Task: estimate the r²SCAN+rVV10 result for the reaction SiH3CH3(g) → SiH3* + CH3* (dissociative adsorption; SiH3 goes to the Si rest atom and CH3 to the Si adatom) at an adatom and the nearest rest atom (bare Si and bare Si) on clean Si(111)-2×2 with adatoms (1.54 nm² supercell).
Answer: length of the new Si-Si bond in the product 2.35 Å and product bond length r(C–Si) for the newly formed bond 1.87 Å

Task: estimate the r²SCAN with spin–orbit coupling + Boltzmann transport with a constant mean free path result for B33 ZrNi (crystal structure from r2SCAN, cell edges a, c, b in order of increasing length) (remark: the same calculation in r2SCAN missed its lab check; the lattice has imaginary phonons at 295 K in one or more functionals).
Answer: 295 K Hall concentration (unsigned, from the mean Hall coefficient) 21.0 ×10²² cm⁻³ and Hall mobility per nm of mean free path at 295 K 0.186 cm²/(V s)

Q: What does transition-state theory on rev-vdW-DF2//r²SCAN+rVV10 give for the etch step *RuF + *F → RuF2(g) (the Ru is an adatom, and takes F from the terrace) on (0001) surface of ruthenium carrying 1.0 F per nm² on the terrace (1.01 nm² surface cell) (remark: not checked against measurements; a higher saddle may lie on the way; the products lie above the transition state)?
A: The log10 of the first-order rate constant k (s⁻¹) for crossing the barrier at 25 °C is 3.6, the log10 of the first-order rate constant k (s⁻¹) for crossing the barrier at 250 °C is 7.5 and the log10 of the first-order rate constant k (s⁻¹) for crossing the barrier at 600 °C is 9.5.

Q: What does hybrid DFT (HSE06) give for Cd_Sn in free-standing monolayer 1T-SnSe2 (remark: a lower bound, as the guest's own compounds aren't counted; not checked against measurements)?
A: The Sn-rich formation energy for charge state q = 0, with cadmium supplied from its hcp metal is 1.18 eV and the Se-rich formation energy for charge state q = 0, with cadmium supplied from its hcp metal is -0.04 eV.